Calculated properties

DFT-r2SCAN run on Zr2AgB2 (space group P6_3/mmc, #194) finished: largest local moment = 0.09 μB, μ_0M_s = 0.09 T, modulus of the electron spin polarization P(EF) = 6 %, energy gain of the FM state over the most stable alternative spin configuration = 2 meV per magnetic atom
HSE06+D3 run on AgAu4I5 (space group I-42m, #121) finished: magnetization M = 0.0 μB per atom
DFT-r2SCAN run on V3Si5P (space group C2, #5) finished: ΔHf = -0.5 eV atom⁻¹
r²SCAN+U run on Ba2HfMoO6 (space group P4/mmm, #123) finished: bulk modulus B0 = 173 GPa
DFT-r2SCAN run on PbB6O10 (space group C2) finished: density ρ = 3.70 g cm⁻³, E_hull (compound itself excluded from the hull) = 70 meV/atom, E_coh per atom = 6.41 eV atom⁻¹
DD-r²SCANH with spin-orbit coupling run on LuTiSbO6 (space group P312, #149) finished: DD-r²SCANH Eg(min. direct) − Eg(fundamental) = 0.06 eV
r²SCAN+rVV10 run on Cd3MnTe4 (space group Pnma, #62) finished: theoretical Eg^dir = 1.64 eV
r²SCAN+rVV10 run on NiFeO2(OH)2 (space group P1, #1) finished: magnetization M = 0.0 μB per atom
DFT-r2SCAN run on SiCO4 (space group I-4, #82) finished: density ρ = 2.78 g cm⁻³, E_hull (compound itself excluded from the hull) = 240 meV/atom, E_coh per atom = 5.89 eV atom⁻¹
DFT-r2SCAN run on TiCuAs (space group Pnma) finished: ΔHf = -0.6 eV atom⁻¹
r²SCAN+U run on Co2(AsO4)Cl (space group P21/m) finished: transport spin polarization for the optimal current direction = 0.0 %, max. AM spin splitting = 0.00 eV, avg. altermagnetic splitting ΔE_avg = 0.000 eV, stabilization energy of the best altermagnetic state over the best non-altermagnetic state = -12.5 meV per magnetic atom
HSEsol run on Li2Te (space group P4/nmm) finished: ΔHf = -1.1 eV atom⁻¹; vs experiment: Li2Te (Fm-3m): formation enthalpy -85 kcal/mol, or -1.23 eV/atom (298 K)
DFT-r2SCAN run on ScRh2Al (space group P4/mmm, #123) finished: ΔHf = -1.1 eV atom⁻¹
DFT-r2SCAN run on RbNa2Zn3As3 (space group P-62m, #189) finished: theoretical Eg^dir = 0.71 eV
PBE+D3 run on N2S6O3 (space group P1, #1) finished: magnetization M = 0.0 μB per atom
DFT-r2SCAN run on Re4CoAl3 (space group P4/mmm, #123) finished: theoretical electronic band gap = 0.0 eV
DD-r²SCANH with spin-orbit coupling run on Li2BiO3 (space group C2, #5) finished: theoretical electronic band gap = 2.4 eV
r²SCAN+rVV10 run on W2MoTe6 (space group Cm, #8) finished: density ρ = 8.72 g cm⁻³, E_hull (compound itself excluded from the hull) = 24 meV/atom, E_coh per atom = 4.32 eV atom⁻¹
DFT-PBE run on LuZrCl7 (space group P2_1/m, #11) finished: magnetization M = 0.0 μB per atom
DFT-r2SCAN run on Ni8Pd4Te5 (space group I4/m, #87) finished: rigidity modulus = 20 GPa, elastic modulus = 58 GPa
DFT-r2SCAN run on Sr2CrRuO6 (space group R-3, #148) finished: largest local moment = 2.15 μB, μ_0M_s = 0.00 T, energy gain of the FM state over the most stable alternative spin configuration = -286.7 meV per magnetic atom
r²SCAN+rVV10 run on Mg(OH)2 (MDH) (space group Pna2_1, #33) finished: density ρ = 2.65 g cm⁻³, E_hull (compound itself excluded from the hull) = 37 meV/atom, E_coh per atom = 4.31 eV atom⁻¹; vs experiment: Mg(OH)2 (P-3m1): cohesive energy 2005.9 kJ/mol (298 K); Mg(OH)2 (hexagonal, P-3m1): density 2.36 g/cm³ (298 K)
r²SCAN+U run on NiTcO3 (space group R-3) (remark: the magnetic order is undecided) finished: largest local moment = 1.64 μB, μ_0M_s = 0.00 T, energy gain of the FM state over the most stable alternative spin configuration = -175.2 meV per magnetic atom
DFT-PBE run on TlGaSe2 (space group I4/mcm) finished: ΔHf = -0.6 eV atom⁻¹